Q: What does rVV10 give for the point defect V_Mo⁰ (next to 4 Se and 2 Te) in ordered W₀.₂₅Mo₀.₇₅Se₁.₇₅Te₀.₂₅ (space group #6) (24-atom simulation cell, with respect to the elemental phases)?
A: The E_f is 3.63 eV.

Q: What does r²SCAN give for the point defect V_Pd⁰ in La₂Pd₂Au₃ (space group #12) (28-atom simulation cell, with respect to the elemental phases)?
A: The E_f is 1.07 eV.

Task: estimate the GGA-PBEsol result for the point defect V_I⁰ (site 2 of 3) in CuI₃ (space group #2) (Cu-rich limit, 32-atom supercell).
Answer: E_f 0.33 eV

Task: estimate the HSE result for the point defect V_Fr⁰ in FrRbSb₃ (space group #69) (30-atom simulation cell, with respect to the elemental phases) (remark: doubtful: it includes the strain energy of another functional's geometry).
Answer: E_f 1.81 eV

Task: estimate the r2SCAN+SOC result for the point defect V_Au⁰ (4-fold site) in YAu₂GaAl (space group #129) (30-atom simulation cell, with respect to the elemental phases) (remark: doubtful: it includes the strain energy of another functional's geometry).
Answer: E_f 1.24 eV

Q: What does PET-OMat-S (machine-learned potential) give for the point defect V_Mo⁰ (site 2 of 2) in MoRuRhCo (space group #6) (32-atom simulation cell, with respect to the elemental phases)?
A: The E_f is 2.96 eV.

Task: estimate the r2SCAN+D4 result for the point defect V_P⁰ (next to 2 Al and 2 Ga) in ordered Ga₀.₆₂₅Al₀.₃₇₅P₀.₂₅As₀.₇₅ (space group #6) (32-atom simulation cell, with respect to the elemental phases).
Answer: E_f 3.92 eV

Q: What does HSE give for the point defect Al_Ti⁰ in Ti₆Al₂N (space group #164) (27-atom simulation cell, with respect to the elemental phases) (remark: doubtful: it includes the strain energy of another functional's geometry)?
A: The E_f is 0.25 eV.

Q: What does GGA-PBEsol give for the point defect V_Se⁰ in ordered CdS₀.₂₅Se₀.₂₅Te₀.₅ (space group #115) (32-atom simulation cell, with respect to the elemental phases)?
A: The E_f is 2.57 eV.

Q: What does r²SCAN give for the point defect V_C⁰ in MgTi₃C (space group #221) (40-atom simulation cell, with respect to the elemental phases)?
A: The E_f is 3.22 eV.

Q: What does GGA-PBEsol give for the point defect V_K⁰ in CsKS (space group #129) (24-atom simulation cell, with respect to the elemental phases)?
A: The E_f is 2.49 eV.

Q: What does PET-OMAD-S (machine-learned potential) give for a neutral Hf vacancy (next to 4 Se and 2 Te) in HfSeTe (space group Cm) (27-atom cell, from the pure elements) (remark: doubtful: it includes the strain energy of another functional's geometry)?
A: The E_f is 5.46 eV.

Q: What does HSE give for the point defect V_Ge⁰ in Ba₂CuGeSi₂ (space group #69) (24-atom simulation cell, with respect to the elemental phases) (remark: doubtful: it includes the strain energy of another functional's geometry)?
A: The E_f is 2.39 eV.

Task: estimate the PET-OMat-S (machine-learned potential) result for the point defect V_Al⁰ (site 1 of 3) in Ga₄Al₃As₆Sb (space group #8) (56-atom simulation cell, with respect to the elemental phases).
Answer: E_f 2.73 eV

Q: What does r²SCAN give for the point defect Hᵢ⁰ in Mg₂Ir₅CoB₂ (space group #127) (40-atom simulation cell, with respect to the elemental phases)?
A: The E_f is 0.28 eV.

Q: What does r²SCAN give for the point defect Pd_Ga⁰ in RhPdGa (space group #107) (27-atom simulation cell, with respect to the elemental phases)?
A: The E_f is 1.82 eV.